DFT results

bare TiSi2 (001) substrate (C54 phase), N atom (bonded to 3 H, and to Ti of the surface) of intact adsorbed NH3, surface coverage 0.64 nm⁻² by PBEsol ΔSCF on r2SCAN+rVV10 geometries (remark: not checked against measurements; the thin slab distorts; the surface is metastable, as it has a lower form) -> nitrogen 1s core-electron binding energy shift (ΔCEBE) from N bonded to 3 H in gaseous NH3, after addition of the work function of the surface without adsorbate -1.06 eV
w-CoO(0001) with a bridging OH density of 5.7 × 10¹⁴ cm⁻² (Co native oxide model), reaction O-H* + Mo(NMe2)4 → O-Mo(NMe2)3* + HNMe2 (Mo(NMe2)4 = tetrakis(dimethylamido)molybdenum), A = 1.40 nm² per cell by rev-vdW-DF2//r2SCAN+rVV10 (remark: r2SCAN+rVV10 missed its lab check on barriers; a spin crossing wasn't calculated; an electron probably moves on adsorption; includes a rearrangement of the surface; its electronic state is in doubt; this method nearly closes the oxide's gap) -> ΔE‡ (from the adsorbed state) 1.03 eV
reaction Ni(CH3N(CH3)CHCH(CH3)O)(dmap)* → Ni(dmap)* + CH3N(CH3)CHCH(CH3)O* on Si-terminated NiSi2(111), dmap: 1-dimethylamino-2-propoxide by optB88-vdW//rev-vdW-DF2 (remark: the same calculation in rev-vdW-DF2 missed its lab check; an earlier saddle may be higher) -> activation energy from the adsorbed reactant 0.06 eV
clean (100) surface of Si0.5Ge0.5 with a p(2×2) arrangement of buckled dimers, one impact of a neutral 50 eV Ar atom, incident at 75° from the normal, on a line that passes 1.98 Å from Ge at the top and 1.95 Å from Si 0.9 Å below the top, slab at 0 K, depths below the host's highest atom, negative above it by r2SCAN molecular dynamics (remark: one trajectory, not a mean) -> projectile depth after 0.8 fs -2.63 Å, projectile depth after 5 fs -2.46 Å, projectile depth after 9.2 fs -2.29 Å, projectile depth after 13.4 fs -2.13 Å, projectile depth after 17.7 fs -1.97 Å, projectile depth after 22 fs -1.85 Å
amorphous In-Ga-Zn oxide (In:Ga:Zn = 2:1:2), Zn atom (bonded to 4 O; 3.91 Å from the defect) at an O vacancy (charge 0; the missing O was bonded to 1 In and 3 Zn; nearest metals Zn at 1.5 Å, Zn at 1.6 Å, In at 2.0 Å, Zn at 3.1 Å and Ga at 3.6 Å) by r2SCAN (remark: not checked against measurements; a learned potential made the glass; with the core hole its sign may differ) -> initial-state contribution to the Zn 1s binding energy shift from the average over Zn atoms in the defect-free film 0.22 eV, initial-state Zn 1s core-level binding energy shift relative to the same atom in the defect-free structure -0.27 eV
phosphorus-doped oxide (PSG) with 1 P per 8 Si (Si32P4O74 cell), reaction Si-O + HF → Si-F + H-O of one molecule with one Si-O bond, one representative site, d(Si–O) = 1.61 Å, ∠Si–O–Si = 162°, attacked Si bound to 4 O, leaving O to 2 Si by transition-state theory on r2SCAN+rVV10 (remark: not checked against measurements; the glass is a bond-switching model; may be several orders of magnitude too high; rough, as the saddle's unstable mode wasn't resolved; a higher saddle may lie on the way; no tunnelling or back reaction) -> common logarithm of the rate constant in s⁻¹ at T = 25 °C, given a molecule neighboring the bond -21.0, log10 of the reaction rate per bond in s⁻¹ at 25 °C, in equilibrium with the gas at 1 bar -21.0
conversion of Rh(acac)(CO) to RhH(acac)(CH3)(CO) by vapor-phase oxidative addition of CH4, acac: acetylacetonate by ωB97X-D3(BJ) (remark: a species has a lower, rearranged form) -> separation in the product of the carbon and hydrogen atoms whose bond was cleaved 2.38 Å, product Mayer bond order for the broken carbon–hydrogen bond 0.05, r_Rh–C (new bond, product geometry) 2.04 Å, Rh-C Mayer BO (bond formed, product) 1.02, r_Rh–H (new bond, product geometry) 1.50 Å, Rh-H Mayer BO (bond formed, product) 0.96
P21/c Hf0.5Zr0.5O2 with 6.25% of the cations replaced by Ge and 6.25% by Ti, zero stress, one Hf14Zr14Ge2Ti2O64 special quasirandom structure (SQS) by LDA -> average low-frequency dielectric constant at constant strain 20.1, ε_min^S (static, smallest principal value) 16.5, intermediate principal value of the clamped static dielectric tensor 20.7, largest eigenvalue of the static dielectric tensor at fixed strain 23.0